DFT (PBEsol) predicts that CdAl$_{4}$Sb$_{3}$AsSe in Pm has a m$_{e}$* of 0.10 m₀.